Calculated properties

DFT-r2SCAN predicts that Bi4 Pd3 Pt1 Y4 (P-43m, No. 215) has a Hill-averaged shear modulus GH of 42.42 GPa, an E_Hill of 109.6 GPa, an elastic tensor component C11 of 141.7 GPa, an elastic tensor component C12 of 60.99 GPa, an elastic tensor component C44 of 43.85 GPa and a Poisson's ratio νH in the Hill approximation of 0.292.